Q: What does GGA-PBEsol give for VNi [I41/amd]?
A: The density of states N(E) averaged over approximately E$_F$ ± 0.2 eV is 1.350 states/eV per atom, the average v$_F$ is 2.029 10⁵ m/s, the spin polarization around the Fermi energy is 40.63 %, the isotropic shear modulus μ (Hill approximation) is 71.92 GPa, the Young's modulus (Voigt–Reuss–Hill average) is 193.9 GPa and the largest atomic spin magnetic moment is 0.765 μB.

Q: What does SOGGA give for Hf$_3$V$_2$In$_3$ [Immm]?
A: The density of states N(E) averaged over approximately E$_F$ ± 0.2 eV is 1.054 states/eV per atom.

Q: What does GGA-PBEsol give for Ca$_2$Pt$_2$Zn [Immm]?
A: The density of states N(E) averaged over approximately E$_F$ ± 0.2 eV is 0.408 states/eV per atom, the isotropic shear modulus μ (Hill approximation) is 37.84 GPa, the Young's modulus (Voigt–Reuss–Hill average) is 99.40 GPa, the Poisson's ratio (Hill) is 0.314, the longitudinal wave speed c$_L$ in a polycrystal is 3.999 km/s and the polycrystalline transverse sound velocity is 2.084 km/s.

Q: What does GGA-PBEsol give for Sn3Ge2Si3 [P3m1]?
A: The density of states N(E) averaged over approximately E$_F$ ± 0.2 eV is 0.180 states/eV per atom.

Task: estimate the BEEF-vdW result for Pt$_3$Pd$_5$ [I$\bar{4}$m2].
Answer: density of states N(E) averaged over approximately E$_F$ ± 0.2 eV 2.044 states/eV per atom

Task: estimate the MS0 result for ordered Nb$_{0.8}$Ta$_{0.2}$C [I4/m].
Answer: density of states N(E) averaged over approximately E$_F$ ± 0.2 eV 0.344 states/eV per atom

Q: What does r2SCAN+SOC give for cubic perovskite KOsO$_3$?
A: The density of states N(E) averaged over approximately E$_F$ ± 0.2 eV is 0.578 states/eV per atom.

Task: estimate the r²SCAN result for Y$_5$NiTe$_4$ [I4/m] (lattice parameters set to Y$_5$NiSe$_4$ values).
Answer: density of states N(E) averaged over approximately E$_F$ ± 0.2 eV 0.605 states/eV per atom, second-order elastic constant C$_{11}$ -122.6 GPa, second-order elastic constant C$_{12}$ 434.1 GPa, second-order elastic constant C$_{13}$ 39.46 GPa, second-order elastic constant C$_{33}$ 287.4 GPa and second-order elastic constant C$_{44}$ 26.90 GPa

Q: What does r2SCAN+D3(BJ) give for Ti$_3$S$_4$Te$_2$ [P3m1]?
A: The density of states N(E) averaged over approximately E$_F$ ± 0.2 eV is 0.358 states/eV per atom.

Task: estimate the DFT-LDA result for NiCo$_6$Ge [P$\bar{6}$m2] ((0001) plane strained biaxially by -0.75%).
Answer: density of states N(E) averaged over approximately E$_F$ ± 0.2 eV 1.328 states/eV per atom, spin polarization around the Fermi energy -61.40 % and largest atomic spin magnetic moment 1.331 μB

Q: What does r²SCAN give for VMnAl$_2$ [P4/mmm]?
A: The density of states N(E) averaged over approximately E$_F$ ± 0.2 eV is 0.531 states/eV per atom, the spin polarization around the Fermi energy is -24.33 % and the largest atomic spin magnetic moment is 3.163 μB.

Q: What does MGGAC give for Hf$_3$Zr$_3$CoBi$_2$ [P$\bar{6}$2m] ((0001) plane strained biaxially by +1%)?
A: The density of states N(E) averaged over approximately E$_F$ ± 0.2 eV is 0.606 states/eV per atom.

Q: What does DFT-LDA give for CaRh$_3$Sn$_2$ [P6/mmm] (lattice parameters set to CaRh$_3$Ge$_2$ values) (remark: doubtful)?
A: The density of states N(E) averaged over approximately E$_F$ ± 0.2 eV is 0.248 states/eV per atom.

Task: estimate the HSEsol result for tetragonal NdPd₂Sn₂ [#139] (remark: doubtful: the run may have ended in a false, metastable or unconverged electronic or spin state).
Answer: density of states N(E) averaged over approximately E$_F$ ± 0.2 eV 1.139 states/eV per atom, spin polarization around the Fermi energy 56.18 % and largest atomic spin magnetic moment 3.595 μB

Task: estimate the HSE result for LaIrGa$_2$ [Cmcm].
Answer: density of states N(E) averaged over approximately E$_F$ ± 0.2 eV 0.491 states/eV per atom

Q: What does AM05 give for SrZn$_6$ [P4/mmm]?
A: The density of states N(E) averaged over approximately E$_F$ ± 0.2 eV is 0.503 states/eV per atom.